reaction Ru(C2H5)Cp(CO)2* → Ru(cyclo[CCHCHCHCH])(C2H5)(CO)2* + H* on Ru(0001) precovered with 10.1 O per nm², simulation cell of 1.59 nm² in the surface plane by r2SCAN+rVV10//rev-vdW-DF2 (remark: the same calculation in rev-vdW-DF2 missed its lab check on clean surfaces' barriers) → E_a from the adsorbed reactant 1.37 eV
the reaction CH3OH* → CH3O* + H* on Mo(110) precovered with 10.7 F per nm², 1.12 nm² cell by RPBE//rev-vdW-DF2 (remark: the layer rearranges into a lower form than its reference; the layer has a lower arrangement that the search missed; the barrier may be too high, as the path starts above the reactants' lowest state; counts from the reactant's rearranged layer; the top may be too high, as its layer is in a higher form than the reactant's) → E_a from the adsorbed reactant 0.90 eV
splitting of Ir(acac)2 adsorbed on Ir(111) into surface-bound Ir(CH3C(O)CC(CH3)O)(acac) and one H adatom, acac: acetylacetonate by r2SCAN+rVV10//rev-vdW-DF2 (remark: the same calculation in rev-vdW-DF2 missed its lab check) → E_a from the adsorbed reactant 0.56 eV
bond scission of adsorbed CH2CHCHO that gives CH2CHCO* and H* on rhodium (111) by optB88-vdW//rev-vdW-DF2 (remark: the same calculation in rev-vdW-DF2 missed its lab check) → E_a from the adsorbed reactant 0.38 eV, saddle-point energy with respect to the gaseous reactant -1.67 eV